Computed values

| Formula | Case | Theory | Remark | Minimum eigenvalue of ΔP_ij = P_ij(saddle) − ⟨P_ij(ground state)⟩, averaged over orientations, P being the elastic dipole tensor (positive for expansion) [eV] | Middle eigenvalue of ΔP = P_saddle − ⟨P_ground state⟩, with ⟨ ⟩ the average over orientations (positive for lattice expansion) [eV] | ΔP_max, largest principal elastic dipole of the transition state after subtracting the orientation-averaged ground-state dipole (positive for dilatation of the crystal) [eV] |
|---|---|---|---|---|---|---|
| 3C-SiC | diffusion of carbon-site boron via carbon vacancies, path: the lowest for long-range travel, charge +1 | DFT-r2SCAN | not checked against measurements | -10.9 | -4.6 | 28.9 |